With DFT (PBEsol), we obtain for monoclinic Au5Pt [C2/m, monoclinic] (pressure: 8 GPa) a density of states within about 0.2 eV of the Fermi level of 0.346 states/eV per atom.
With hybrid DFT (HSE06), we obtain for TaNiCu4 [F-43m] (on the lattice of TaPtCu4) a density of states within about 0.2 eV of the Fermi level of 0.447 states/eV per atom.
Calculations on rhombohedral Mo2Ti3 [R-3m, rhombohedral] with optB88-vdW yield a density of states within about 0.2 eV of the Fermi level of 1.329 states/eV per atom.
Calculations on cubic AlNiMoW [F-43m, cubic] with PBEsol+SOC yield a density of states within about 0.2 eV of the Fermi level of 0.826 states/eV per atom.
Calculations on cubic PdRuSi2 [Fm-3m, cubic] with PBEsol+SOC yield a density of states within about 0.2 eV of the Fermi level of 0.909 states/eV per atom and a mean Fermi velocity of 3.782 10⁵ m/s.
Calculations on orthorhombic AgRb2Br3Cl [Amm2, orthorhombic] with DFT (PBEsol) yield a density of states within about 0.2 eV of the Fermi level of 0.447 states/eV per atom, a shear modulus (Hill average) of 6.12 GPa, a Young's modulus (Hill average) of 15.53 GPa, a Poisson's ratio (Hill average) of 0.269, a longitudinal speed of sound in a polycrystal of 2.279 km/s and a transverse speed of sound in a polycrystal of 1.280 km/s.
With DFT-LDA, we obtain for tetragonal Sn3Si7 [I-4m2, tetragonal] a density of states within about 0.2 eV of the Fermi level of 0.142 states/eV per atom.
With SCAN+rVV10, we obtain for Zn3CoN [P4/mmm] (+2% uniaxial strain along [001], other dimensions held) a density of states within about 0.2 eV of the Fermi level of 0.268 states/eV per atom, a spin polarisation near the Fermi level of -21.24 %, a largest spin moment on one atom of 0.899 μB, an energy relative to the unstrained cell of 4.843 meV/atom and a uniaxial stress, positive in tension of 6.149 GPa.
Calculations on orthorhombic Pt2Nb [Immm, orthorhombic] (+3% uniaxial deformation along [010]) with WC yield a density of states within about 0.2 eV of the Fermi level of 0.543 states/eV per atom and a mean Fermi velocity of 6.274 10⁵ m/s.
With TM, we obtain for orthorhombic CuNiSc [Imma, orthorhombic] a density of states within about 0.2 eV of the Fermi level of 0.584 states/eV per atom.
Calculations on triclinic CuHSe [P-1, triclinic] with rVV10 yield a density of states within about 0.2 eV of the Fermi level of 0.681 states/eV per atom.
With DFT (PBEsol), we obtain for monoclinic Au2Ge2BiSb [Pm, monoclinic] a density of states within about 0.2 eV of the Fermi level of 0.439 states/eV per atom.
With DFT-LDA, we obtain for tetragonal ZnPb2MgSe4 [P-42m, tetragonal] (in the MgCd2ZnSe4 lattice) a density of states within about 0.2 eV of the Fermi level of 0.033 states/eV per atom.
Calculations on orthorhombic Pt2PdSrO6 [Cmmm, orthorhombic] with SOGGA yield a density of states within about 0.2 eV of the Fermi level of 0.148 states/eV per atom, a shear modulus (Hill average) of 56.07 GPa, a Young's modulus (Hill average) of 153.6 GPa, a Poisson's ratio (Hill average) of 0.370, a longitudinal speed of sound in a polycrystal of 5.399 km/s and a transverse speed of sound in a polycrystal of 2.453 km/s.
Calculations on orthorhombic AuIrTa [Imm2, orthorhombic] with hybrid DFT (HSE06) yield a density of states within about 0.2 eV of the Fermi level of 0.370 states/eV per atom and a mean Fermi velocity of 5.889 10⁵ m/s.
Calculations on LaTiN2 [P4/mmm] (on the lattice of LaMoN2) with r²SCAN+SOC yield a density of states within about 0.2 eV of the Fermi level of 0.370 states/eV per atom and a mean Fermi velocity of 3.331 10⁵ m/s.
With rVV10, we obtain for rhombohedral Lu2N [R-3m, rhombohedral] (in the Y2N lattice) a density of states within about 0.2 eV of the Fermi level of 0.847 states/eV per atom.
Calculations on tetragonal CaGeO [P4/nmm, tetragonal] (in the CaGeN lattice) with hybrid DFT (HSE06) yield a density of states within about 0.2 eV of the Fermi level of 0.221 states/eV per atom.
Calculations on HfV2C2N [P3m1] (on the lattice of HfTi2C2N) with r²SCAN-L yield a density of states within about 0.2 eV of the Fermi level of 0.426 states/eV per atom.
Calculations on tetragonal AgSrSi3 [I4mm, tetragonal] (in the SrAgGe3 lattice) with hybrid DFT (HSE06) yield a density of states within about 0.2 eV of the Fermi level of 0.220 states/eV per atom.
Calculations on tetragonal GaCuNiPd [I-4m2, tetragonal] with HSE12 yield a density of states within about 0.2 eV of the Fermi level of 0.189 states/eV per atom and a mean Fermi velocity of 12.21 10⁵ m/s.
Calculations on tetragonal ZnCdSr [P4/nmm, tetragonal] with hybrid DFT (HSE06) yield a density of states within about 0.2 eV of the Fermi level of 0.497 states/eV per atom, a shear modulus (Hill average) of 16.15 GPa, a Young's modulus (Hill average) of 41.34 GPa, an elastic constant C11 of 50.82 GPa, an elastic constant C12 of 17.87 GPa and an elastic constant C13 of 25.20 GPa.
Calculations on trigonal Sn2CdSe2Te [P3m1, trigonal] with MS2 yield a density of states within about 0.2 eV of the Fermi level of 0.033 states/eV per atom.
With hybrid DFT (HSE06), we obtain for TaHf2W3 [P4/mmm] a density of states within about 0.2 eV of the Fermi level of 1.053 states/eV per atom.